r2SCAN run on Fe3MnPtNi in P4mm, tetragonal, (110) slab, 7.2 Å film (remark: doubtful: it includes the strain energy of another functional's geometry) finished: surface energy = 2.04 J/m2
r2SCAN run on ordered W0.5Mo0.5 in Cmmm, orthorhombic, (010) slab, 6.7 Å film finished: surface energy = 3.40 J/m2
PBEsol run on PtGa in P213, cubic, (001) slab, 7.5 Å film (remark: doubtful: it includes the strain energy of another functional's geometry) finished: surface energy = 1.29 J/m2
r2SCAN run on WSiGe in Pmmn, orthorhombic, (010) slab, 8.1 Å film (remark: doubtful: it includes the strain energy of another functional's geometry) finished: surface energy = 2.02 J/m2
r2SCAN run on CsYHgSe3 in Cmcm, orthorhombic, (110) slab, 12.2 Å film finished: surface energy = 0.34 J/m2
r2SCAN+rVV10 run on MgS in P63mc, hexagonal, (10-10) slab, 7.0 Å film (remark: doubtful: it includes the strain energy of another functional's geometry) finished: surface energy = 0.79 J/m2
LDA run on Hf4C3N in R-3m, (11-20) surface, 6.6 Å film (remark: doubtful: it includes the strain energy of another functional's geometry) finished: surface energy = 3.71 J/m2
PBE run on B2 RuAl, (110) slab, 12.6 Å film (remark: doubtful: it includes the strain energy of another functional's geometry) finished: surface energy = 2.28 J/m2